PbSrRu2O6 in Imm2 | DFT (PBE) | net magnetic moment μ: 0.37 Bohr magnetons per atom
monoclinic Cr3Se4 in C2/m, +2% uniaxial deformation along [010] | DFT (PBE) | net magnetic moment μ: 1.43 Bohr magnetons per atom
SrCaFeBiO6 in F-43m, on the lattice of BaCaFeBiO6 | vdW-DF-cx | net magnetic moment μ: 0.29 Bohr magnetons per atom
VTiHfN3 in C2/m | RPBE | net magnetic moment μ: 0.18 Bohr magnetons per atom
NiFeB2 in I-4m2, biaxially strained by +3.6% in the (100) plane | vdW-DF-C09 | net magnetic moment μ: 0.30 Bohr magnetons per atom
TiBr3, freestanding sheet, uniaxial strain ε_xx = -1.5%, x ∥ shortest lattice vector | DFT (PBEsol) | net magnetic moment μ: 0.25 Bohr magnetons per atom
FeMo2 in Fmmm, +3% uniaxial deformation along [001] | DFT (PBE) (remark: doubtful) | net magnetic moment μ: 0.72 Bohr magnetons per atom
Mn2CaSb2 in P-3m1, external pressure of 2 GPa | DFT (PBE) | net magnetic moment μ: 0.00 Bohr magnetons per atom